Relaxed structures from a DFT study of Li on In's site in InAl7N8 (Cm)

They can include metastable forms and reference structures, such as a clean host or a free molecule. Learned potentials proposed many of the starting structures, and made any amorphous part.

A periodic cell (Al56In7LiN64, charge -1, atomic moments summing to 0.7 μB), relaxed in r2SCAN with forces of up to 0.13 eV/Å left:
128
Lattice="-10.1702 -6.3149 -0.003 10.1702 -6.3149 0.003 0.0301 -6.3149 10.9582" pbc="T T T"
In -5.094 -9.463 0.009
N -2.971 -9.49 0.013
N 1.935 -9.463 0.022
N -8.131 -6.297 0.017
Al -5.144 -6.312 0.041
N -3.165 -6.317 0.033
In -0.002 -6.313 0.004
N 2.111 -6.314 0.013
Al 5.055 -6.316 0.041
N 6.981 -6.325 0.027
In -5.072 -3.154 0.009
N -2.962 -3.15 0.011
N 1.926 -3.159 0.028
Al -0.037 -3.089 0.057
Al -2.544 -11.098 0.927
Al 2.504 -11.085 0.937
Al 7.711 -7.869 0.943
Al -7.697 -7.848 0.939
N -0.649 -10.949 1.007
N -0.656 -8.039 1.004
Al -2.541 -7.906 0.953
Al 2.545 -7.894 0.958
N -5.775 -7.777 1.019
N 4.417 -7.779 1.022
N -5.76 -4.84 1.021
N 4.418 -4.848 1.02
Al -2.534 -4.727 0.958
Al 2.538 -4.727 0.958
N -0.655 -4.617 1.014
N -0.621 -1.612 0.987
Al -0.006 -7.925 2.749
Al -0.013 -1.584 2.706
N -3.174 -11.079 2.753
Al 0.024 -11.094 2.757
Al 5.073 -11.068 2.758
N 1.919 -11.038 2.778
N -8.26 -7.911 2.779
Al -5.103 -7.875 2.751
N -3.179 -7.882 2.763
N 1.905 -7.914 2.768
Al 5.087 -7.873 2.756
N 6.998 -7.874 2.762
N -3.179 -4.753 2.768
Al 5.077 -4.758 2.756
Al -0.009 -4.712 2.758
N 1.907 -4.721 2.771
N -0.704 -9.506 3.494
N -5.787 -6.315 3.53
N 4.376 -6.316 3.527
N -0.701 -3.153 3.529
Al -2.599 -9.485 3.643
Al -2.487 -12.638 3.653
N -0.569 -12.64 3.683
Al 2.494 -12.637 3.66
Al -7.58 -9.467 3.652
N -5.652 -9.476 3.666
Al 2.596 -9.475 3.658
N 4.517 -9.469 3.672
Al 7.582 -9.466 3.652
Al -2.493 -6.316 3.654
N -0.571 -6.325 3.666
Al 2.486 -6.316 3.659
In -5.068 -12.63 5.48
N -2.955 -12.629 5.486
Al -0.006 -12.632 5.523
N 1.947 -12.628 5.516
In -10.147 -9.474 5.478
N -8.032 -9.471 5.488
Al -5.09 -9.471 5.517
N -3.133 -9.472 5.505
In 0.014 -9.468 5.476
N 2.127 -9.469 5.489
Al 5.08 -9.471 5.523
N 7.032 -9.472 5.512
In -5.057 -6.311 5.483
N -2.945 -6.314 5.49
Al -0.007 -6.313 5.53
N 1.944 -6.314 5.511
Al -2.525 -14.205 6.441
Al 2.567 -14.21 6.441
Al -2.522 -11.054 6.441
Al -7.61 -11.047 6.445
Al 2.561 -11.045 6.443
N -0.646 -14.095 6.498
N -0.643 -11.161 6.496
Al 7.658 -11.053 6.452
N -5.727 -10.935 6.496
N 4.442 -10.936 6.503
N -5.722 -8.004 6.499
N 4.437 -8.007 6.5
Al -2.514 -7.887 6.45
Al 2.555 -7.893 6.452
N -0.635 -7.779 6.516
N -0.635 -4.847 6.513
N -3.173 -14.224 8.248
Al 0.007 -14.187 8.238
N 1.923 -14.185 8.245
Al 5.102 -14.22 8.247
N -8.246 -11.056 8.241
Al 0.003 -11.059 8.245
N 1.919 -11.067 8.247
Al -5.09 -11.035 8.246
N -3.169 -11.032 8.247
Al 5.097 -11.033 8.248
N 1.92 -7.876 8.249
Al 5.074 -7.905 8.249
Al 10.175 -11.098 8.292
N 7.01 -11.037 8.254
N -3.157 -7.905 8.252
Al 0.001 -7.84 8.305
N -0.699 -12.627 9.005
N -5.774 -9.465 9.008
N 4.388 -9.474 9.01
Al -2.481 -15.79 9.136
N -0.563 -15.776 9.135
Al 2.508 -15.785 9.132
N -5.665 -12.626 9.15
Al -2.59 -12.628 9.138
Al 2.603 -12.626 9.139
N 4.519 -12.628 9.148
Al -2.472 -9.468 9.141
N -0.559 -9.475 9.148
Al 2.494 -9.466 9.142
N -0.671 -6.298 9.084
Al -7.629 -12.62 9.185
Al 7.648 -12.627 9.168
Li 0.087 -6.43 10.918
Al 0.035 -15.811 10.952

A periodic cell (Al56In7LiN64, charge +1, atomic moments summing to 0.6 μB), relaxed in r2SCAN:
128
Lattice="-10.1702 -6.3149 -0.003 10.1702 -6.3149 0.003 0.0301 -6.3149 10.9582" pbc="T T T"
In -5.047 -9.48 0.016
N 1.929 -9.486 0.029
N -8.101 -6.315 0
Al -5.121 -6.315 0.037
In -0.005 -6.315 0.022
N 2.108 -6.315 0.021
Al 4.979 -6.315 0.009
In -5.047 -3.151 0.017
N 1.929 -3.144 0.029
N -2.889 -9.55 0.05
N -3.131 -6.315 0.051
N -2.889 -3.08 0.051
Al 2.529 -11.115 0.945
Al -7.641 -7.83 0.942
Al -2.644 -11.192 0.962
N -0.643 -8.069 1.004
Al -2.54 -7.926 0.97
Al 2.552 -7.895 0.981
N -5.736 -7.791 1.017
N 4.412 -7.786 1.025
Al 7.525 -7.753 0.965
N -5.736 -4.839 1.017
N 4.411 -4.843 1.026
Al -2.54 -4.704 0.97
Al 2.552 -4.735 0.981
N -0.643 -4.561 1.004
N -0.875 -11.925 1.302
N 9.294 -7.02 1.306
N -3.206 -11.096 2.787
N 1.902 -11.052 2.768
Al 5.079 -11.065 2.764
N -8.269 -7.893 2.764
Al -5.091 -7.879 2.761
N -3.167 -7.888 2.767
Al 0.002 -7.946 2.761
N 1.902 -7.921 2.771
Al 5.051 -7.872 2.777
N 6.965 -7.849 2.79
Al 5.05 -4.758 2.777
N -3.167 -4.742 2.766
Al 0.002 -4.686 2.761
N 1.902 -4.709 2.772
Al 0.016 -14.088 2.858
Al 0.016 -11.172 2.859
N -0.712 -9.546 3.446
N -0.712 -3.085 3.445
N -5.779 -6.315 3.531
N 4.354 -6.315 3.538
Al -2.609 -9.498 3.647
Al 7.561 -9.447 3.65
N -0.57 -6.315 3.629
Al -2.499 -12.629 3.726
Al 2.512 -12.63 3.68
Al -7.578 -9.461 3.658
N -5.66 -9.467 3.673
Al 2.592 -9.484 3.661
N 4.51 -9.477 3.675
Al -2.494 -6.315 3.652
Al 2.474 -6.315 3.666
N -0.573 -12.63 3.879
N -2.983 -12.629 5.54
N 1.96 -12.63 5.54
N -8.053 -9.465 5.481
Al -5.089 -9.474 5.524
N -3.132 -9.475 5.504
In 0.003 -9.484 5.454
N 2.118 -9.479 5.484
Al 5.082 -9.47 5.526
N 7.038 -9.468 5.506
In 10.173 -9.46 5.457
In -5.058 -6.315 5.492
N -2.947 -6.315 5.479
Al -0.011 -6.315 5.507
N 1.935 -6.315 5.504
In 5.082 -6.314 5.497
Al 0.013 -12.63 5.629
Al 2.574 -14.217 6.445
Al 7.655 -11.055 6.438
Al -7.617 -11.048 6.434
Al 2.574 -11.042 6.445
Al -2.515 -7.889 6.435
Al 2.554 -7.896 6.437
Al -2.533 -14.212 6.461
N -0.654 -14.115 6.532
N -0.655 -11.145 6.531
Al -2.533 -11.046 6.461
N -5.735 -10.929 6.506
N 4.447 -10.933 6.503
N -5.723 -8.011 6.501
N 4.435 -8.014 6.509
N -0.635 -7.789 6.479
N -0.635 -4.841 6.479
Al 0.016 -14.194 8.235
Al 5.102 -14.219 8.242
N -8.239 -11.067 8.237
Al 0.015 -11.066 8.235
Al -5.077 -11.036 8.248
Al 5.102 -11.04 8.242
N 7.015 -11.039 8.243
N -3.156 -7.906 8.24
N 1.931 -7.878 8.24
N -3.156 -14.238 8.278
N 1.922 -14.203 8.258
N 1.921 -11.057 8.258
N -3.156 -11.022 8.279
Al 5.093 -7.908 8.25
Al 0.012 -7.819 8.251
Al 0.012 -4.813 8.25
N -0.681 -12.63 9.021
N -5.754 -9.466 9.025
N 4.416 -9.478 9.027
Al -2.481 -15.817 9.14
N -0.557 -15.801 9.127
Al 2.537 -15.807 9.112
N -5.636 -12.63 9.147
Al -2.584 -12.63 9.148
Al 2.594 -12.63 9.128
N 4.489 -12.629 9.126
Al 7.636 -12.63 9.145
N -0.557 -9.46 9.128
Al 2.537 -9.453 9.112
Al -2.481 -9.443 9.141
N -0.679 -6.315 9.061
Al -7.587 -12.63 9.168
Li 0.211 -6.316 10.718
Al 0.123 -15.615 10.822
Al 0.123 -9.646 10.822
N 6.893 -12.63 10.927

A periodic cell (Al56In7LiN64, charge +3, atomic moments summing to 0.7 μB), relaxed in r2SCAN:
128
Lattice="-10.1702 -6.3149 -0.003 10.1702 -6.3149 0.003 0.0301 -6.3149 10.9582" pbc="T T T"
N -2.937 -9.536 0.043
N 1.929 -9.473 0.006
Al -5.123 -6.293 0.03
N -3.129 -6.34 0.038
N 2.299 -6.279 0.02
In 0.069 -6.217 0.004
N -2.974 -3.206 0.008
N 1.932 -3.103 0.023
N 7.605 -6.371 0.182
N 8.956 -6.365 0.76
Al 2.538 -11.099 0.927
Al -7.641 -7.804 0.939
Al -3.196 -11.097 0.99
N -0.605 -8.003 0.968
Al 2.524 -7.957 1.02
Al -2.519 -7.912 0.958
N 4.41 -7.825 1.038
N -5.747 -7.749 1.034
N -5.748 -4.835 1.023
Al -2.527 -4.769 0.962
N 4.635 -4.819 1.005
Al 2.547 -4.616 0.993
N -0.623 -4.518 0.997
N -0.769 -1.391 1.012
Al 7.52 -8.067 1.059
N 1.901 -11.044 2.748
Al -0.001 -7.915 2.745
Al 0.022 -14.171 2.79
N -3.225 -11.094 2.826
N -8.267 -7.893 2.754
Al -5.074 -7.865 2.763
N -3.151 -7.889 2.757
N 1.897 -7.921 2.78
Al 5.049 -7.888 2.792
N 6.956 -7.899 2.815
Al -5.082 -4.752 2.757
N -3.16 -4.758 2.763
Al 0.006 -4.686 2.754
N 1.936 -4.695 2.761
Al -5.145 -11.063 2.857
Al 0.083 -11.096 3.003
N -0.718 -9.521 3.435
N -5.776 -6.31 3.527
N 4.346 -6.325 3.53
N -0.708 -3.113 3.476
N -0.553 -6.309 3.63
Al -2.515 -12.649 3.69
N -0.591 -12.64 3.711
Al 2.526 -12.644 3.664
Al -2.614 -9.481 3.657
Al 2.607 -9.474 3.669
N 4.51 -9.484 3.674
Al 7.57 -9.494 3.692
Al -7.575 -9.437 3.666
N -5.661 -9.449 3.674
Al -2.481 -6.318 3.657
Al 2.471 -6.312 3.669
In -5.07 -12.632 5.489
N -2.962 -12.639 5.504
N 1.944 -12.623 5.501
N -8.04 -9.46 5.477
Al -5.083 -9.459 5.529
N -3.129 -9.465 5.506
In 0.008 -9.454 5.475
N 2.118 -9.471 5.473
Al 5.083 -9.48 5.527
N 7.033 -9.489 5.527
In -5.044 -6.307 5.479
N -2.936 -6.315 5.485
Al 0 -6.302 5.51
N 1.944 -6.306 5.497
In 0.021 -3.15 5.461
Al -0.002 -12.633 5.564
Al -2.534 -14.218 6.447
Al 2.579 -14.207 6.419
Al -2.53 -11.054 6.438
Al -7.595 -11.042 6.42
Al 2.571 -11.037 6.421
Al -2.51 -7.885 6.438
Al 2.568 -7.887 6.425
N -0.658 -14.099 6.485
N -0.649 -11.151 6.488
Al 7.666 -11.062 6.45
N -5.717 -10.93 6.485
N 4.446 -10.942 6.503
N -5.716 -7.992 6.499
N 4.445 -8.011 6.486
N -0.635 -7.774 6.472
N -0.631 -4.832 6.476
Al 0.005 -14.171 8.195
N 1.912 -14.195 8.23
N -8.212 -11.048 8.217
Al -5.065 -11.038 8.226
Al 0 -11.038 8.225
N 1.908 -11.04 8.227
Al 5.117 -11.044 8.234
Al -5.045 -7.901 8.23
N 1.952 -7.873 8.221
Al 5.097 -7.9 8.22
Al 0.047 -7.83 8.223
Al 0.056 -4.784 8.219
N -3.149 -14.241 8.268
N 7.031 -11.07 8.288
N -3.144 -11.036 8.251
N -3.135 -7.891 8.272
N -0.65 -12.619 9.022
Al 2.562 -12.613 9.017
N -5.752 -9.459 8.987
N 4.397 -9.48 8.975
N -0.576 -6.302 9.003
Al -2.473 -15.815 9.135
N -0.556 -15.782 9.1
Al 2.548 -15.795 9.073
Al -7.571 -12.619 9.136
N -5.626 -12.628 9.137
Al -2.569 -12.634 9.142
N 4.487 -12.631 9.111
Al 7.779 -12.643 9.09
Al -2.47 -9.47 9.124
N -0.553 -9.438 9.13
Al 2.51 -9.446 9.1
Li 0.327 -6.341 10.632
Al 0.136 -15.537 10.769
In -5.076 -15.655 10.888
N -8.036 -12.604 10.94
In -5.062 -9.498 10.934
Al 0.017 -9.376 10.921
Al 4.373 -12.649 10.956

A periodic cell (Al28In3LiN32, charge +4), relaxed in r2SCAN with forces of up to 0.74 eV/Å left:
64
Lattice="-5.0701 6.3149 5.4776 5.0701 6.3149 -5.4776 -5.1002 6.3149 -5.4806" pbc="T T T"
Al -0.029 11.105 -8.241
N -0.707 9.536 -7.442
Al -2.563 9.522 -7.289
Al -2.496 12.63 -7.292
N -0.578 12.63 -7.26
Al -2.562 15.739 -7.289
In 0 9.5 -5.498
N 2.101 9.454 -5.457
In -5.048 12.63 -5.486
N -2.943 12.63 -5.462
N 1.907 6.315 -5.406
Li 3.909 6.316 -5.43
Al -5.093 9.412 -5.441
N -3.139 9.504 -5.447
Al -5.094 15.848 -5.441
N -3.139 15.756 -5.447
Al -0.066 6.315 -5.346
N -0.736 7.79 -4.469
N -5.718 7.917 -4.522
Al 2.543 7.939 -4.469
N -5.721 10.914 -4.503
Al -2.506 11.109 -4.497
Al -2.506 14.151 -4.497
N -5.721 14.346 -4.503
N -5.718 17.343 -4.522
N -0.624 11.189 -4.377
Al -2.511 8.192 -4.335
Al -5.099 7.84 -2.763
Al -5.086 10.892 -2.788
Al 0.156 10.907 -2.756
Al -5.086 14.368 -2.788
N -3.182 4.702 -2.666
Al -0.01 4.774 -2.696
N 1.893 4.755 -2.7
N -3.182 7.929 -2.665
Al -0.01 7.857 -2.696
N 1.892 7.877 -2.7
N -3.18 11.025 -2.705
N -3.18 14.235 -2.705
Al -7.342 12.63 -2.255
N -5.777 9.409 -1.964
N -0.711 6.315 -1.949
Al -2.479 3.122 -1.773
N -0.552 3.141 -1.805
Al -2.585 6.315 -1.811
Al -2.479 9.509 -1.773
N -0.553 9.489 -1.806
N -5.504 12.63 -1.822
Al -3.288 12.63 -1.796
N -9.529 12.629 -0.431
N -3.115 6.315 0.041
In -5.07 9.445 -0.02
N -2.968 9.492 0.021
Al -5.059 6.315 0.053
Al -2.479 4.71 0.876
Al -2.479 7.921 0.876
Al -2.527 11.007 1.009
N -5.805 11.156 1.008
N -5.694 7.756 1.101
Al -7.58 10.753 1.143
N -3.046 4.731 2.741
N -3.046 7.9 2.741
Al -4.914 8.038 2.723
N -4.959 6.315 3.982

A periodic cell (Al56In7LiN64, charge +4), relaxed in r2SCAN with forces of up to 0.34 eV/Å left:
128
Lattice="-10.1702 -6.3149 -0.003 10.1702 -6.3149 0.003 0.0301 -6.3149 10.9582" pbc="T T T"
In -5.058 -9.461 0.003
N -2.96 -9.456 0.017
Al -0.046 -9.507 0.05
N 1.913 -9.456 0.011
Al -5.116 -6.315 0.029
N -3.186 -6.315 0.027
In 0.026 -6.315 0.006
In -5.058 -3.169 0.002
N -2.96 -3.174 0.017
N 1.914 -3.173 0.011
Al -0.045 -3.123 0.05
N 7.004 -6.314 0.076
Li 8.986 -6.314 0.082
Al 5.011 -6.315 0.151
Al -2.563 -10.994 1.008
N -0.648 -11.022 0.955
N -0.649 -8.012 1.008
Al 7.606 -7.95 1.011
Al -2.526 -7.876 0.963
Al 2.543 -7.861 0.972
N -5.833 -7.756 0.99
N 4.417 -7.815 1.038
N -5.834 -4.873 0.989
Al -2.526 -4.753 0.963
Al 2.543 -4.768 0.973
N 4.417 -4.814 1.04
N -0.649 -4.617 1.008
N -0.648 -1.607 0.954
Al 2.568 -10.756 1.13
Al -7.601 -8.188 1.128
Al -0.045 -11.069 2.723
Al 10.124 -7.876 2.726
Al -5.099 -11.061 2.781
N -3.188 -11.062 2.786
N 1.876 -11.03 2.789
N -8.295 -7.915 2.787
Al -5.105 -7.863 2.764
N -3.198 -7.87 2.753
Al -0.017 -7.91 2.757
N 1.902 -7.913 2.763
Al 5.072 -7.883 2.783
N 6.983 -7.883 2.788
Al -5.106 -4.767 2.763
N -3.199 -4.76 2.753
Al -0.017 -4.719 2.758
N 1.902 -4.716 2.764
N -0.722 -9.48 3.496
N -5.814 -6.315 3.517
N 4.372 -6.315 3.527
N -0.722 -3.15 3.497
Al 2.489 -6.315 3.65
Al -2.49 -12.63 3.667
N -0.578 -12.63 3.668
Al 2.479 -12.63 3.67
Al -7.588 -9.491 3.684
N -5.671 -9.462 3.66
Al -2.606 -9.459 3.659
Al 2.582 -9.453 3.687
N 4.499 -9.482 3.662
Al 7.563 -9.485 3.662
Al -2.502 -6.315 3.659
N -0.575 -6.315 3.684
In -5.032 -12.63 5.465
N -2.932 -12.629 5.497
Al -0.013 -12.63 5.511
N 1.937 -12.63 5.505
N -8.073 -9.459 5.479
Al -5.072 -9.465 5.498
N -3.124 -9.46 5.519
In -0.018 -9.477 5.452
N 2.098 -9.486 5.482
Al 5.098 -9.479 5.501
N 7.046 -9.484 5.522
In 10.152 -9.468 5.455
In -5.059 -6.315 5.464
N -2.945 -6.315 5.498
Al 0.005 -6.314 5.526
N 1.957 -6.315 5.511
Al -7.568 -11.015 6.344
Al 2.601 -7.93 6.347
Al -2.504 -14.206 6.44
Al 2.549 -14.201 6.42
Al -2.504 -11.053 6.44
Al 2.55 -11.059 6.419
Al -2.522 -7.88 6.45
N -0.625 -14.102 6.506
N -0.625 -11.157 6.506
Al 7.648 -11.064 6.452
N -5.707 -10.936 6.484
N 4.426 -10.934 6.47
N -5.744 -8.011 6.467
N 4.463 -8.008 6.488
N -0.635 -7.753 6.56
N -0.636 -4.876 6.56
Al 0.126 -17.195 8.175
Al 0.029 -14.162 8.239
Al 0.03 -11.099 8.239
N -8.189 -11.031 8.187
Al -5.033 -11.015 8.215
Al 5.06 -10.954 8.184
Al 0.127 -8.066 8.175
Al -5.109 -7.991 8.181
N 1.982 -7.913 8.191
Al 5.137 -7.93 8.219
N -3.144 -14.228 8.253
N 1.96 -14.182 8.252
N 1.96 -11.078 8.252
N -3.143 -11.032 8.254
N 6.993 -11.018 8.258
N -3.176 -7.927 8.256
Al -7.434 -12.63 8.696
N -0.681 -12.63 9.019
N -5.765 -9.496 9.014
N 4.405 -9.45 9.018
Al -2.468 -15.781 9.145
Al 2.546 -15.759 9.135
N -5.658 -12.63 9.137
Al -2.565 -12.63 9.14
Al 2.657 -12.63 9.125
Al -2.467 -9.479 9.146
Al 2.546 -9.501 9.136
N -0.539 -15.786 9.154
N 4.7 -12.63 9.161
Al 6.869 -12.629 9.167
N -0.538 -9.475 9.154
N 0.092 -6.314 9.448
N -9.537 -12.632 10.503
N 2.193 -12.63 10.946

A periodic cell (Al28In3LiN32, charge +3, atomic moments summing to 0.7 μB), relaxed in r2SCAN with forces of up to 0.26 eV/Å left:
64
Lattice="-5.0701 6.3149 5.4776 5.0701 6.3149 -5.4776 -5.1002 6.3149 -5.4806" pbc="T T T"
Al -0.028 11.032 -8.192
N -0.773 9.479 -7.414
Al -2.646 9.46 -7.272
Al -2.54 12.609 -7.3
N -0.634 12.6 -7.263
Al -2.644 15.78 -7.29
N 3.667 6.911 -5.703
N -2.846 6.309 -5.475
Al -0.853 6.308 -5.465
In -0.076 9.515 -5.454
N 2.041 9.512 -5.479
N -3.02 12.624 -5.475
N -3.185 15.755 -5.474
N -3.21 9.492 -5.444
Al -0.065 12.637 -5.397
Al -5.115 15.775 -5.432
Al -2.58 14.213 -4.563
N -0.734 7.83 -4.452
Al -2.647 7.93 -4.504
N -5.795 10.878 -4.47
Al -2.588 11.056 -4.54
N -5.798 14.311 -4.463
N -5.634 17.283 -4.483
Al 2.566 8.147 -4.426
N -0.719 11.214 -4.341
Al -0.045 4.788 -2.766
N -3.212 4.723 -2.689
N 1.886 4.749 -2.732
Al -5.119 7.805 -2.706
N -3.246 7.912 -2.715
Al -0.056 7.861 -2.734
N 1.884 7.858 -2.75
Al -5.155 11.009 -2.728
N -3.218 11.038 -2.696
Al -5.169 14.233 -2.719
N -3.244 14.268 -2.735
Al -0.02 10.97 -2.648
Al -2.623 12.674 -2.146
N -0.741 6.322 -1.966
N -5.834 9.397 -2.031
Al -7.696 12.636 -1.87
N -5.729 12.612 -1.858
Al -2.535 3.197 -1.829
N -0.623 3.228 -1.83
Al -2.627 6.31 -1.827
N -0.616 9.442 -1.787
Al -2.53 9.458 -1.811
N -0.85 12.879 -1.514
Al -0.013 3.197 -0.059
N -3.191 6.318 0.027
In -0.039 6.3 -0.001
In -5.115 9.448 -0.021
N -2.999 9.473 0.011
Li -9.817 12.413 0.115
N -0.672 1.487 0.693
Al -2.573 4.771 0.95
Al -2.568 7.862 0.951
Al -7.723 10.991 0.985
N -5.81 11.103 1.004
N -5.777 7.766 1.092
Al -2.308 10.738 1.143
N -3.223 4.746 2.774
N -3.221 7.889 2.767
Al -5.098 7.993 2.807

A periodic cell (Al28In3LiN32, charge +3, atomic moments summing to 0.7 μB), relaxed in r2SCAN with forces of up to 0.22 eV/Å left:
64
Lattice="-5.0701 6.3149 5.4776 5.0701 6.3149 -5.4776 -5.1002 6.3149 -5.4806" pbc="T T T"
N -0.961 11.983 -9.616
N -0.961 13.28 -9.616
Al 0.03 11.157 -8.051
N -0.7 9.543 -7.501
Al -2.574 9.491 -7.359
Al -2.574 15.772 -7.359
Al -2.51 12.631 -7.233
N -0.579 12.631 -7.076
N 2.154 9.417 -5.461
N -3.131 9.489 -5.481
In -0.003 9.486 -5.5
In -5.109 12.631 -5.456
N -3.131 15.774 -5.481
N -3 12.631 -5.427
Al 2.352 7.787 -4.57
Al -2.59 7.851 -4.558
N -0.697 7.796 -4.504
N -5.736 10.87 -4.482
Al -2.518 11.067 -4.49
Al -2.518 14.196 -4.49
N -5.736 14.392 -4.483
N -0.643 11.155 -4.401
Al -0.031 4.791 -2.779
Al -0.031 7.842 -2.779
N -3.18 4.733 -2.719
N 1.904 4.784 -2.721
N 1.904 7.849 -2.721
N -3.18 7.9 -2.719
Al -5.087 11.012 -2.735
N -3.186 11.023 -2.718
Al 0.043 11.016 -2.696
N -3.186 14.24 -2.718
Al -5.087 14.25 -2.735
Al -5.04 7.791 -2.573
N -0.702 6.316 -1.952
N -5.77 9.404 -2.023
N -0.749 12.631 -1.985
N -5.694 12.631 -1.897
Al -2.507 3.153 -1.837
N -0.573 3.187 -1.84
Al -2.578 6.316 -1.814
N -0.573 9.446 -1.84
Al -2.507 9.48 -1.837
Al -7.608 12.631 -1.83
Al -2.686 12.631 -1.843
Al 0.153 3.428 -0.175
Al 0.153 9.205 -0.175
N -3.317 12.631 -0.058
In -5.073 9.461 -0.022
N -2.916 9.531 0.017
N -8.119 12.631 -0.026
Al -5.232 12.631 -0.042
N -3.094 6.316 0.055
Al -5.039 6.316 0.16
Al -7.66 11.097 0.919
Al -2.719 11.161 0.908
Al -2.52 4.704 0.959
Al -2.52 7.929 0.959
N -5.767 11.151 0.973
N -5.714 7.792 1.076
N -3.144 4.731 2.759
Al -5.027 7.932 2.781
N -3.144 7.902 2.759
Li -4.849 6.317 5.137

A periodic cell (Al28In3LiN32, charge +2), relaxed in r2SCAN with forces of up to 0.18 eV/Å left:
64
Lattice="-5.0701 6.3149 5.4776 5.0701 6.3149 -5.4776 -5.1002 6.3149 -5.4806" pbc="T T T"
Li -0.338 12.646 -10.511
Al -0.051 11.082 -8.217
N -0.731 9.53 -7.413
Al -2.605 9.55 -7.318
Al -2.542 12.629 -7.326
N -0.615 12.637 -7.251
Al -2.599 15.706 -7.318
N -3.184 9.532 -5.484
N 2.064 9.464 -5.51
In -5.055 12.628 -5.51
N -2.94 12.628 -5.468
N -3.178 15.724 -5.486
Al -0.098 6.315 -5.37
N 1.846 6.321 -5.426
In -0.047 9.503 -5.427
Al -0.026 12.629 -5.384
Al 2.556 7.905 -4.551
Al -2.701 7.954 -4.594
N -0.816 7.773 -4.499
N -5.765 8.011 -4.476
N -5.748 10.948 -4.507
Al -2.53 11.075 -4.486
Al -2.53 14.18 -4.487
N -5.751 14.316 -4.509
N -5.767 17.262 -4.494
N -0.631 11.208 -4.281
N -3.214 4.728 -2.764
N 1.852 4.767 -2.756
N -3.22 7.905 -2.763
N 1.856 7.862 -2.757
Al -5.156 10.936 -2.768
Al -5.155 14.324 -2.771
Al -0.074 4.762 -2.74
Al -5.127 7.881 -2.739
Al -0.07 7.866 -2.746
N -3.232 11.028 -2.716
N -3.231 14.232 -2.717
Al 0.183 10.989 -2.591
N -0.747 6.316 -1.964
Al -7.471 12.624 -2.027
Al -2.633 6.317 -1.865
N -5.798 9.424 -1.919
Al -2.524 3.156 -1.85
N -0.592 3.156 -1.802
Al -2.524 9.474 -1.85
N -0.592 9.472 -1.813
N -5.556 12.63 -1.819
Al -3.28 12.631 -1.796
N -8.463 12.63 -0.329
Al -0.039 3.135 0.038
N -3.155 6.312 -0.002
N -3.008 9.478 -0.032
Al -0.033 9.49 0.023
In -5.117 9.441 0.058
Al -2.513 4.718 0.86
Al -2.518 7.908 0.86
Al -7.766 10.989 0.882
Al -2.53 11.045 0.922
N -5.883 11.172 0.983
N -5.702 7.733 1.201
N -3.011 4.699 2.694
N -3.018 7.921 2.698
Al -4.897 7.951 2.894
N -4.46 6.309 4.205

A periodic cell (Al28In3LiN32, charge +3, atomic moments summing to 0.7 μB), relaxed in r2SCAN with forces of up to 0.54 eV/Å left:
64
Lattice="-5.0701 6.3149 5.4776 5.0701 6.3149 -5.4776 -5.1002 6.3149 -5.4806" pbc="T T T"
Al -0.057 11.098 -8.272
N -0.741 9.531 -7.462
Al -2.598 9.527 -7.298
Al -2.52 12.629 -7.316
N -0.606 12.629 -7.279
Al -2.6 15.737 -7.298
N 1.908 6.31 -5.452
N -3.159 9.493 -5.462
In -0.025 9.478 -5.527
N 2.082 9.463 -5.476
In -5.073 12.628 -5.502
N -2.963 12.633 -5.478
N -3.166 15.777 -5.463
Al -0.066 6.316 -5.362
Al -0.023 12.63 -5.441
N -5.726 7.927 -4.556
N -0.728 7.793 -4.481
Al 2.539 7.915 -4.519
Al -2.574 8.013 -4.461
N -5.755 10.912 -4.526
Al -2.551 11.079 -4.52
Al -2.555 14.188 -4.519
N -5.757 14.337 -4.526
N -5.77 17.302 -4.53
N -0.661 11.184 -4.401
Al -5.113 7.836 -2.79
Al 0.147 10.787 -2.835
Al -5.143 10.916 -2.806
Al -5.145 14.342 -2.805
N -3.211 4.716 -2.712
Al -0.048 4.788 -2.73
N 1.862 4.755 -2.726
Al -0.04 7.84 -2.726
N -3.204 7.913 -2.715
N 1.874 7.875 -2.734
N -3.223 11.018 -2.728
N -3.224 14.242 -2.727
N -0.744 6.314 -1.959
N -5.813 9.405 -1.999
Al -7.489 12.641 -1.976
Al -2.526 3.155 -1.822
N -0.596 3.167 -1.828
Al -2.625 6.313 -1.835
Al -2.527 9.476 -1.82
N -0.595 9.463 -1.826
N -5.529 12.628 -1.835
Al -3.329 12.63 -1.833
N -9.442 12.693 -0.308
In -5.112 9.465 -0.05
Li -1.027 12.596 -0.077
N -8.196 12.661 -0.09
Al -0.009 3.105 0.011
N -3.155 6.312 0.019
N -3.008 9.471 -0.006
Al -0.025 9.531 0.024
Al -2.512 4.731 0.886
Al -2.515 7.898 0.882
Al -7.666 10.953 1.014
Al -2.539 11.006 0.97
N -5.812 11.158 0.991
N -5.734 7.759 1.079
Al -4.922 8.152 2.647
N -3.104 7.891 2.744
N -3.108 4.752 2.754
